Simulation summary

Task: estimate the MACE-MPA-0+D3(BJ) (machine-learned potential) result for a neutral H interstitial in Sb4SeTe5 in P-1 (30-atom cell, from the pure elements).
Answer: formation energy 0.74 eV

Task: estimate the SevenNet-0 (machine-learned potential) result for Pt-site Sb (Sb_Pt) (site 1 of 3) in a sheet of Pt4SSe7 (1 in 8).
Answer: ΔE_sub 0.65 eV

Q: What does PBE give for a Ti5CN4(010) slab in Immm (6.4 Å film)?
A: The vacuum work function is 3.08 eV.

Q: What does rev-vdW-DF2 give for In substituting for Ge (site 3 of 4) in Ge4STe3 in Pm (under +4.5% of biaxial strain in the (010) plane ({11-20} on the underlying hexagonal axes), 12.5% In)?
A: The calculated occupied-unoccupied gap is 0.000 eV.

Task: estimate the LDA result for a Nb2S5(010) slab in Pmmn (7.5 Å film).
Answer: mean nearest-neighbor separation 2.263 Å, slab thickness between the outermost nuclei 5.742 Å and minimum distance between any two atoms 2.185 Å

Q: What does r²SCAN give for N-site C (C_N) (next to 3 Mn and 3 Mo) in MgMnMo2N4 in P-3m1 (6.25% C)?
A: The average DOS within approximately ±0.4 eV of the Fermi level is 0.176 states/eV per atom, the spin polarization near EF is -6.31 %, the total spin magnetic moment of the cell is 18.8 μ_B and the largest atomic spin magnetic moment is 3.969 μ_B.

Task: estimate the LDA result for a sheet of WS2 in P6_3/mmc (3 layers).
Answer: cleavage energy 0.20 J m-2

Task: estimate the PBE result for a NiCu2(100) slab in Immm (6.2 Å film) (remark: doubtful).
Answer: average DOS within approximately ±0.2 eV of the Fermi level 0.696 states/eV per atom

Q: What does PBE give for rhombohedral BiAlO3 in R3c?
A: The static relative permittivity is 50.4.
In the lab, it shows a static permittivity of 94.2 (rhombohedral, ceramic, 298 K).

Q: What does HSE06+D3(BJ) give for a Ga2SiTe(11-20) slab in P3m1 (6.2 Å film)?
A: The calculated minimum direct band gap is 1.370 eV.

Q: What does LDA give for a neutral N vacancy (V_N) (next to 2 Si) in Sn3Si3N8 in P-6 (28-atom cell) (remark: doubtful)?
A: The total spin magnetic moment of the cell is 0.000 μ_B and the largest atomic spin magnetic moment is 0.000 μ_B.

Task: estimate the MACE-MPA-0 (machine-learned potential) result for NaLi2N3C3O3 in Cm.
Answer: formation energy per atom -1.10 eV/atom